When InAl₃B₄N₈ (Pmm2) is calculated with PBE+D3(BJ), the density is 3.296 g/cm3, the average nearest-neighbor distance is 1.593 Å, the cell length a is 2.845 Å, the cell length b is 6.012 Å, the unit-cell parameter c is 10.34 Å and the average of the 3 shortest interatomic distances from the In site is 1.910 Å.
When Sc6GaN7 (R-3m) is calculated with PET-OMAD-S (machine-learned potential), the elastic tensor component C44 is 110.5 GPa, the Poisson's ratio (Hill) is 0.225, the isotropic aggregate VP is 8.736 km s⁻¹, the vt (polycrystal) is 5.207 km s⁻¹ and the Debye temperature ΘD from the average sound velocity is 774.4 K.